[hybrid DFT (HSE06)] Ca1 N4 Sr1 Zr2 [Imma, #74] (remark: doubtful: the cell and its end members may not have kept one structure): energy of mixing from CaZrN2 and SrZrN2 in the Imma structure = 65.34 meV/atom